Calculations on orthorhombic LaCuO2 (space group #51) with r2SCAN yield an orientationally averaged effective hole mass (harmonic average) of 1.099 m_0.

With r2SCAN-L, we obtain for tetragonal BeZnSnSiAs4 (space group #82) an orientationally averaged effective hole mass (harmonic average) of 0.170 m_0 and a ΔH_mix relative to Be2SnSiAs4 (I-4) and Zn2SnSiAs4 (I-4) of 19.34 meV atom⁻¹.